At the r2SCAN+rVV10 with HSE06 band edges level, Pbam Y4C5(100) on F-43m ZnSe(110) (remark: this method failed a lab check: a barrier's change between two metals on one substrate) shows an n-type barrier height of 0.77 eV and a p-type barrier height of 1.57 eV.
At the r2SCAN+rVV10 level, PrOBr(001)/RuSe2(100) shows an ideal work of separation of 0.95 J/m2, a d_min (film–substrate) of 2.64 Å and an interfacial dipole energy of -0.10 eV.
According to r2SCAN with HSE06 band edges, Ru3Ag on amorphous ZrO2 (remark: a learned potential made the glass; doubtful) has a p-type barrier height of 3.718 eV.
According to r2SCAN+rVV10, Mo2C(010)/trigonal SiO2(10-10) has a d_min (film–substrate) of 1.83 Å.